Simulation summary

Within DFT (r2SCAN), Bi6TiO16P2 in No. 5 is found to have a Pugh's ratio B/G of 1.57, a compressional wave velocity of 3.79 km s⁻¹, a transverse sound velocity of 2.22 km s⁻¹, a mean sound speed of 2.46 km s⁻¹, a Debye temperature (ΘD) of 305 K and a minimal lattice thermal conductivity (k_min) of 0.80 W m-1 K-1.
Al2Zn6Mg in No. 71 was studied in DFT (r2SCAN), where its interband imaginary permittivity ε″ at 3 eV equals 11 and its interband imaginary permittivity ε″ at 5 eV equals 1.9.
CuTi3N in No. 63 was studied in DFT (r2SCAN), where its atomic volume equals 13.0 Å3/atom.
Ca2Pd12P7 in P-3 was studied in DFT (r2SCAN), where its hyperbolic bandwidth equals 0.00 eV and its average interband ε₂ between 800 and 2500 nm equals 36.
Within DFT (r2SCAN), PtSi in P4/nmm is found to have an interband imaginary permittivity ε″ at 3 eV of 16 and an interband imaginary permittivity ε″ at 5 eV of 11.
Within DFT (r2SCAN), NbNa2OF5 in No. 8 is found to have a Nb–O nearest-neighbor distance of 1.74 Å, a Nb–F nearest-neighbor distance of 1.96 Å and a Na–F nearest-neighbor distance of 2.24 Å.
Within DFT (r2SCAN), Al4IrRh3 in No. 47 is found to have a product of resistivity and electron mean free path along the least favourable axis of 21.4 ×10⁻¹⁶ Ω m².
Ba2RhAuAs2 in P-6m2 was studied in r2SCAN+rVV10, where its unsigned on-site spin magnetic moment (Rh, w/ SOC) equals 0.34 μB.
Within DFT (r2SCAN), pyrochlore Sc2Si2O7 in Fd-3m is found to have a Pugh's ratio B/G of 1.62, a compressional wave velocity of 10.7 km s⁻¹, a transverse sound velocity of 6.20 km s⁻¹, a mean sound speed of 6.88 km s⁻¹, a Debye temperature (ΘD) of 981 K and a minimal lattice thermal conductivity (k_min) of 2.9 W m-1 K-1.
Within r2SCAN+rVV10, La3P2S in No. 71 is found to have a ⟨V_Bader⟩(La) of 22.4 Å³, a ⟨V_Bader⟩(P) of 32.2 Å³ and a ⟨V_Bader⟩(S) of 29.4 Å³.
Within r2SCAN+rVV10, PbCsI2Cl in No. 123 is found to have an electron effective mass of 0.20 m0.
NbCuO3Cl in No. 2 was studied in DFT (r2SCAN), where its electron mass in a direction 24° away from the perpendicular to the b–c plane equals 4.2 m0, its me* (14° from [111]) equals 9.1 m0 and its effective electron mass at 16° to the b* axis equals 19 m0.